Ti2GaC (R3m) / HSE06 (remark: without LO-TO splitting) / highest phonon wavenumber at q = 0 (without LO–TO splitting) 673 1/cm
Zn3CdSSe2Te (P1, #1) / PBEsol (remark: without LO-TO splitting) / highest phonon wavenumber at q = 0 (without LO–TO splitting) 291 1/cm
Ba2SrAs2 (P-3m1, #164) / r²SCAN (remark: without LO-TO splitting) / highest phonon wavenumber at q = 0 (without LO–TO splitting) 144 1/cm
CaBeSbH (P3m1, #156) / PET-OMat-S (machine-learned potential) (remark: without LO-TO splitting) / highest phonon wavenumber at q = 0 (without LO–TO splitting) 1507 1/cm
TiAuGa (F-43m) / PET-OMat-S (machine-learned potential) (remark: without LO-TO splitting) / highest phonon wavenumber at q = 0 (without LO–TO splitting) 224 1/cm
SnGe2SeTe2 (P3m1) / rVV10 (remark: without LO-TO splitting) / highest phonon wavenumber at q = 0 (without LO–TO splitting) 169 1/cm
LuGaB2O6 (R-3, #148) / PBEsol (remark: without LO-TO splitting) / highest phonon wavenumber at q = 0 (without LO–TO splitting) 1226 1/cm
TaRu2 (Cmmm) / PET-OMat-S (machine-learned potential) (remark: without LO-TO splitting) / highest phonon wavenumber at q = 0 (without LO–TO splitting) 208 1/cm
LiTlS (P3m1, #156) / N12 (remark: without LO-TO splitting) / highest phonon wavenumber at q = 0 (without LO–TO splitting) 377 1/cm
Ir4P4Te3S (R3, #146), (0001) in-plane biaxial strain of +1.5% / HISS (remark: without LO-TO splitting) / highest phonon wavenumber at q = 0 (without LO–TO splitting) 426 1/cm
Al6BAs7 (R3m, #160) / r²SCAN (remark: without LO-TO splitting) / highest phonon wavenumber at q = 0 (without LO–TO splitting) 630 1/cm
Pd4Au4Ge (I4/mmm, #139) / PET-OMat-S (machine-learned potential) (remark: without LO-TO splitting) / highest phonon wavenumber at q = 0 (without LO–TO splitting) 170 1/cm